Calculated properties

BLYP run on Ni3Al4 (space group C2/m) (remark: doubtful: it includes the strain energy of another functional's geometry) finished: E_f = -0.47 eV atom⁻¹
r²SCAN run on tetragonal TiVCN (space group P4/mmm) finished: E_f = -1.24 eV atom⁻¹
r²SCAN run on Ga3AlN2P2 (space group Cm), (010) surface, 3.5 Å film finished: γ_surf = 0.67 J/m2
LDA run on tetragonal Zr2Ga (space group I4/mcm), Zn-on-Ga substitution, 1 in 8 finished: density of electronic states g(E) within roughly 0.4 eV on either side of the Fermi level = 1.019 states/eV per atom